[r²SCAN] IrInGa₂ in Cmcm: mean Ir Bader volume = 21.8 Å^3, mean In Bader volume = 18.0 Å^3, mean Ga Bader volume = 15.2 Å^3
[r²SCAN] HoSeF in Pnma: average QTAIM charge of Ho = 2.10 e, average QTAIM charge of Se = -1.28 e, average QTAIM charge of F = -0.82 e
[r²SCAN] Ba2InIrO6 in C2/m: T_Curie = 32 K, T_MFA = 54 K, Curie–Weiss temperature = 53 K, magnon band width = 30 meV, spin wave stiffness D = 28 meV Å², exchange stiffness = 0.16 pJ/m
[HSE] TlNbWO6 in Imma: calculated energy gap = 4.16 eV
[HSE] Ra3Mn2RuO9 in R3m: calculated energy gap = 1.80 eV
[r²SCAN] ZrCoGa in P-62m: Co–Ga nearest-neighbor distance = 2.50 Å, Zr–Ga nearest-neighbor distance = 2.73 Å
[r²SCAN] Sc₄IrPd₂Ag in R-3m: g(E_F) = 0.52 per eV per atom
[r²SCAN] CeB₂C₂ in P4/mbm: imaginary part of the interband dielectric function at 0.5 eV = 45, imaginary part of the interband dielectric function at 0.75 eV = 17, imaginary part of the interband dielectric function at 1 eV = 12, imaginary part of the interband dielectric function at 1.25 eV = 11, imaginary part of the interband dielectric function at 1.5 eV = 9.7, imaginary part of the interband dielectric function at 2 eV = 6.6
[r²SCAN] Fe₂MnGe in P4/mmm: d ln M/d ln V = 0.74, bulk modulus B = 163 GPa
[r²SCAN] Sr₂Ca₅Al₂ in Cmce: average volume per atom = 40.5 Å^3/atom
[r²SCAN] La₂Zn in I4/mmm: ρλ along the worst axis = 22.2 ×10⁻¹⁶ Ω m², charge-current spin polarization P_j = 5 %
[r2SCAN+rVV10] Sr₂RhBiN in P4/mmm: partial DOS of Sr 4d states at E_F per eV and Sr atom = 0.22, partial DOS of Rh 4d states at E_F per eV and Rh atom = 0.59, partial DOS of Bi 6s states at E_F per eV and Bi atom = 0.037, partial DOS of Bi 6p states at E_F per eV and Bi atom = 1.01, partial DOS of N 2p states at E_F per eV and N atom = 0.24
[r²SCAN] Li₂RaSiS₄ in I-42m: m*_DOS (electrons) = 0.46 m₀, conduction band effective density of states N_c at 300 K = 7.8e+18 cm^-3, energy separation to the next conduction band = 1.44 eV, valence-band hole effective mass = 1.2 m₀, density of states effective mass of holes = 1.2 m₀, effective density of states for holes at T = 300 K = 3.2e+19 cm^-3
[r²SCAN] Sr3CaAu in Cm: formation energy per atom = -0.36 eV atom⁻¹
[r²SCAN] Ca₂HfTiO₆ in P2₁/c: conduction-band effective mass = 1.30 m₀
[r²SCAN] ZnSeO₄ in Pnma: C11 = 170 GPa, C12 = 48.2 GPa, C13 = 62.7 GPa, C22 = 92.8 GPa, C23 = 34.2 GPa, C33 = 107 GPa
[r2SCAN+U] TiNbO₄ in I4₁md: mean Ti Bader volume = 8.2 Å^3, mean Nb Bader volume = 8.9 Å^3, mean O Bader volume = 12.8 Å^3
[r²SCAN] V2Ni9Zn in P4/mmm: L* (CIELAB colour) = 87, a* coordinate in CIELAB color space = -1, CIE b* = 0.00, C* value in CIELAB color space = 1
[r²SCAN] SrPd3Cu2 in P6/mmm: average volume per atom = 17.4 Å^3/atom
[r2SCAN+rVV10 shifted to the HSE06 gap] CsKTlSb in Amm2: n_∞ = 3.12, high-frequency dielectric constant = 9.74, n(589 nm) = 3.12, long-wavelength birefringence = 1.240, birefringence at a wavelength of 589 nm = 1.085, direct-transition absorption onset at α = 1 × 10⁴ cm⁻¹ = 0.69 eV
[r2SCAN+rVV10] Nd₂GeCl₂ in P-3m1: barycentre of the filled part of the Cl 3p band referenced to the valence band edge E_v = -4.87 eV
[r²SCAN] MgCrIr₄Ga₂ in P4/mmm: g(E_F) = 0.21 per eV per atom
[r²SCAN] NbNi₁₄Sn in P4/mmm: average QTAIM charge of Nb = 1.24 e, average QTAIM charge of Ni = -0.13 e, average QTAIM charge of Sn = 0.61 e
[r2SCAN + spin-orbit coupling] CoNi₂Rh in Ama2: magnetic anisotropy constant K = 0.086 MJ/m³, magnetic anisotropy ΔE = 0.0082 meV per magnetic atom, μ₀H_a = 0.19 T, magnetic hardness parameter = 0.28, theoretical maximum energy product = 144 kJ/m³, spin magnetization = 1.16 T
[r²SCAN] BaAu₄Ge₁₂ in Im-3: imaginary part of the interband dielectric function at 0.5 eV = 58, imaginary part of the interband dielectric function at 0.75 eV = 50, imaginary part of the interband dielectric function at 1 eV = 50, imaginary part of the interband dielectric function at 1.25 eV = 32, imaginary part of the interband dielectric function at 1.5 eV = 36, imaginary part of the interband dielectric function at 2 eV = 35
[r2SCAN+rVV10] Na₃Sr₃AlP₄ in P6₃mc: E(VB) − E(VB−1) = 0.11 eV
[r2SCAN shifted to the HSE06 gap] Cu2Ga2TeSe3 in C2: n_∞ = 2.96, high-frequency dielectric constant = 8.75, n(589 nm) = 3.38, long-wavelength birefringence = 0.024, birefringence at a wavelength of 589 nm = 0.076, direct-transition absorption onset at α = 1 × 10⁴ cm⁻¹ = 1.38 eV
[r2SCAN+rVV10] BaZrAs2 in R3m: L* (CIELAB colour) = 62, a* coordinate in CIELAB color space = 8, CIE b* = -2, C* value in CIELAB color space = 8
[r²SCAN] Y₂Fe₁₇N₃ in P6₃/mmc: average QTAIM charge of Y = 1.79 e, average QTAIM charge of Fe = 0.06 e, average QTAIM charge of N = -1.53 e
[r²SCAN] NaPb₂IrO₆ in R3: V_zz at the Na nucleus = 0.34 ×10²¹ V/m², asymmetry parameter of the electric field gradient at Na = 0.00, absolute value of eQV_zz/h at the sodium nucleus = 0.842 MHz, highest-frequency Na NQR line = 0.421 MHz
[r2SCAN+rVV10] HgIn₂ZrBr₆ in R3: average QTAIM charge of Hg = 0.02 e, average QTAIM charge of In = 0.77 e, average QTAIM charge of Zr = 2.25 e, average QTAIM charge of Br = -0.63 e
[r²SCAN] LaBiO3 in R3c: m*_DOS (electrons) = 3.3 m₀, conduction band effective density of states N_c at 300 K = 1.5e+20 cm^-3, energy separation to the next conduction band = 0.28 eV, valence-band hole effective mass = 4.1 m₀, density of states effective mass of holes = 5.6 m₀, effective density of states for holes at T = 300 K = 3.3e+20 cm^-3